Calculations on the polar Pca2₁ phase of Hf0.5Zr0.5O2 with 12.5 cat.% In and 12.5 cat.% Ta (stress-free, single Hf12Zr12In4Ta4O64 special quasirandom structure, collective polarization reversal through the Pbcm intermediate with oxygen crossing the cation planes) with HSE06 on r2SCAN+rVV10 geometries yield a calculated electronic band gap (at the transition state) of 5.10 eV. With PBEsol on r2SCAN+rVV10 geometries, we obtain for a freestanding (211)-oriented antipolar Pbca Hf0.5Zr0.5O2 thin film with a thickness of 3 cation layers (pristine surface, alternating planes of hafnium and zirconium, indexed using lattice parameters 10.0, 5.2 and 5.1 Å) (remark: not checked against measurements) a surface energy σ (mean of both faces) of 1.25 J/m^2, an E_rel (reference: bulk monoclinic P21/c) of 626.1 meV per cation, a total energy of the corresponding bulk phase relative to the bulk m-phase (P21/c) of 40.9 meV per cation and an absolute value of the vacuum-level discontinuity across the film of 0.01 eV. Calculations on gaseous InH3⁻ (doublet, anion of: indium trihydride) with ωB97X-D3(BJ) yield a zero-point energy of 0.404 eV. Calculations on an antiparallel PtS2 homobilayer with the stacking sequence AbC AcB (planes listed from the bottom, A/B/C for anions, doped via symmetric top and back gates, Fermi-Dirac smearing of 300 K, coordinates frozen, lower vacuum potential subtracted from upper, both extrapolated to halfway between the outermost atoms) with r2SCAN+rVV10 (remark: this method missed its lab check) yield a Δφ (3×10¹³ electrons/cm²) of 59.6 mV. With ωB97M-V//r2SCAN+rVV10, we obtain for SiCl4 on alpha-cristobalite SiO2(101) bearing 4.9 surface OCH3 groups per nm² (coverage 0.61 × 10¹⁴ cm⁻², molecular state) (remark: not checked against measurements; distant slab atoms move, so it may depend on the cell's size; at best metastable, as a reacted form is lower in r2SCAN+rVV10) an energy of adsorption, negative when adsorption is favorable of -0.43 eV. With r2SCAN+rVV10, we obtain for SiMe2Cl2 adsorbed on Ru(0001), with a full layer of H in fcc hollows (coverage 0.99 × 10¹⁴ cm⁻², molecular state) a distortion energy of the surface on adsorption of 0.00 eV, a distortion energy of the adsorbate, E_dist,ads of 0.00 eV, an interaction term of the adsorption energy, with adsorbate and surface in their deformed geometries of -0.44 eV and an Ec^nl contribution to E_ads of -0.36 eV. Calculations on polar Pca2₁ HfO2 with cation-site Y and anion-site F fractions of 6.25% and 3.12% respectively (zero external stress, one Hf30Y2O62F2 SQS supercell, one domain, index 1 for the long axis and 3 for the polar axis, pointing along P relative to fluorite) with r²SCAN (remark: not checked against measurements) yield a d33 of -1.6 pm/V, a d31 of -3.6 pm/V, a d32 of -1.7 pm/V, a d15 of -3.4 pm/V, a d24 of 6.5 pm/V and a clamped-film piezoelectric coefficient d33,f along c of -3.16 pm/V. With ωB97M-V/C-PCM//B3LYP-D4, we obtain for the aqueous oxidation of the Si-Si bond of SiF-Si under the dimer of a nine-atom cage cut from Si(100) and capped with H (a cluster model of silicon) by H2O2 (3 further explicit waters, etchant at 1 mol/L, multistep oxidation) (remark: this method missed its lab check) a Gibbs free energy of association of the separated reactants into the reactant complex at 25 °C of 27.7 kJ/mol, a G(TS1) − G(separated reactants) for Si–O bond formation with H transfer at 25 °C of 79.1 kJ/mol, a Gibbs free energy of the intermediate (adduct) relative to the separated reactants at 25 °C of 82.2 kJ/mol, a Gibbs energy at 25 °C of the 2nd TS (forming bond Si–O, breaking bonds Si–Si and O–O, 2 hydrogen transfers) minus that of the separated reactants of 97.3 kJ/mol and a ΔG of the product complex vs. separated reactants (25 °C) of -486.7 kJ/mol. With LAK on r2SCAN geometries, we obtain for a Zn atom (bonded to 5 O; 3.65 Å from the defect) at interstitial H (charge -1; as a hydroxyl; nearest metals Ga at 2.3 Å, Zn at 2.4 Å, Zn at 2.7 Å, Zn at 2.8 Å and In at 3.0 Å) in amorphous In-Ga-Zn-O (In:Ga:Zn = 1:3:6) (remark: such values missed their lab check; a learned potential made the glass; metals trap two of the electrons, and in HSE06 such forms are almost never as stable as charge +1) a C_Q(⁶⁷Zn) of 19.8 MHz. Calculations on the reaction Ru(chd)(CO)3(g) + SiHCl3(g) → RuSi(s) + C6H6(g) + 3 CO(g) + 3 HCl(g) (chd: 1,3-cyclohexadiene) with r2SCAN+rVV10//rev-vdW-DF2 (remark: this method missed its lab check, putting depositions too far uphill) yield a ΔE_elec of reaction of 3.93 eV, a reaction free energy at 200 °C with each gas at 1 bar of 0.22 eV, a reaction free energy at 300 °C with each gas at 1 bar of -0.47 eV and a reaction free energy at 400 °C with each gas at 1 bar of -1.15 eV. Calculations on the reaction GeH3* → GeH2* + H* (decomposition of an adsorbed fragment; the group's H moves to a surface Si atom that is three or more bonds from its site, and its Ge atom bonds to a surface Si atom that is two bonds from its site) at the two atoms of one dimer (Si-GeH3 and Si-H) on otherwise clean Si(001)-2×1 under +1.5% in-plane strain (surface cell area 2.44 nm²) with RPBE//r2SCAN+rVV10 (remark: not checked against measurements) yield a ΔE_rxn of -0.84 eV. With PW6B95-D3(BJ)//ωB97X-D3(BJ), we obtain for the gas-phase abstraction Ir(MeCp)(cod) + H → Ir(cyclo[CH2CH2CHCHCH2CHCHCH])(MeCp) + H2 (cod: 1,5-cyclooctadiene) (remark: the same calculation in ωB97M-V missed its lab check on activation energies) an enthalpy barrier at 298 K with respect to the free reactants on the doublet potential energy surface of 4.5 kJ/mol.